crystal	space group	case	functional	remark	result
YScAsTe	Cm, No. 8	-	MACE-MPA-0 (machine-learned potential)	-	heat of formation -1.41 eV per atom
Cu2HfAs2	P-3m1, No. 164	-	PET-OMAD-S (machine-learned potential)	-	V/N 16.6 Å3/atom
Ta2Te3	-	2D sheet	PBEsol	-	vacuum work function 4.63 eV
Sr2NiGe2	C2/m, No. 12	(0 1 0) surface, 8.6 Å thick	r²SCAN+SOC	-	vacuum work function 3.10 eV
Ag4CuIn	P4/mmm, No. 123	neutral Cu vacancy (VCu), supercell size: 24 atoms, reference: pure elements	r2SCAN	-	defect formation enthalpy ΔH_f 0.34 eV
Ge3Se2Te	P3m1, No. 156	-	HSE06	-	computed largest energy gap near the Fermi level 0.670 eV; computed occupied-unoccupied gap 0.670 eV
MgCdZn2Se4	P3m1, No. 156	neutral Mg-on-Cd antisite defect (MgCd), 32 atoms/cell	DD-r²SCANH	-	computed largest energy gap near the Fermi level 2.820 eV; computed occupied-unoccupied gap 2.820 eV
CaMgSn	P4/nmm, No. 129	substitutional As impurity at the Sn site (AsSn), 1 of 8 replaced	PBEsol	-	energy of substitution -0.44 eV
K5RbBr6	Cm	-	r2SCAN	doubtful	harmonic average of the effective mass of holes over crystal directions 1.666 m₀
BeLa3LuS7	P63	P substituting for S (site 1 of 3), 1 in 14	SOGGA	-	energy of substitution 3.23 eV
TaNi6Zn	P-6m2, No. 187	-	r2SCAN	-	a 5.101 Å; lattice parameter c 4.087 Å
HfZrS3Se	C2/m	-	rVV10	-	computed minimum direct energy gap 0.803 eV